Computed values

We ran r²SCAN on the ordered Ta0.8Nb0.2Re(0001) surface (space group R-3m) and found that its surface energy per unit area is 3.65 J m-2.

When KSrSiTe3 (space group C2/m) is calculated with r²SCAN, the cell volume per atom is 39.0 Å3/atom.

When YTa7O19 (yttrium heptatantalate) (space group P-6c2) is calculated with r²SCAN, the heat of formation is -3.20 eV/atom.

We ran r²SCAN on Sc2Os (space group Fd-3m) and found that its heat of formation is -0.32 eV/atom.

When Pt2Al (space group I4/mmm) is calculated with r²SCAN, the magnetic moment per atom is 0.00 μB per atom.

We ran r2SCAN+rVV10 on NaCa2ScSb2N6 (space group C2/m) and found that its shear modulus μ is 106 GPa and its elastic modulus is 258 GPa.

We ran G0W0 from r2SCAN on K2Na4Ba3O6 (space group P-3m1) and found that its quasi-particle gap from single-shot GW is 4.43 eV.

When Cu8HfTa7O24 (space group P2) is calculated with r²SCAN, the compression modulus is 64 GPa.

We ran r2SCAN, against HSE06's band edges on hydrogen in an interstitial position in HgBe4Te5 (space group C2) and found that its depth of the donor charge transition level from the CBM is 1.64 eV, its depth of the deepest CTL from the closest band edge is 0.74 eV, its acceptor level above the VBM is 0.74 eV and its ΔE_form(H_i, q = +1) at the VBM is 1.20 eV.

We ran HSE06 on stannite CuZn2InSe4 and found that its heat of formation is -0.73 eV/atom.

We ran the study of adsorption in BEEF-vdW (on RPBE's structures) on the Cu11Au7Si2(1 0 0) surface (space group C2/m) (slab: large) and found that its σ_BEEF-vdW(ΔE_ads(H)) is 0.11 eV, its σ_BEEF-vdW(ΔE_ads(O)) is 0.25 eV and its BEEF-vdW ensemble standard deviation of E_ads(H) − E_ads(O) is 0.17 eV.

We ran RPA, on RPBE's structures on the (131) surface of ScRh5 (space group Cmmm) and found that its CO adsorption energy (RPA) is -1.79 eV.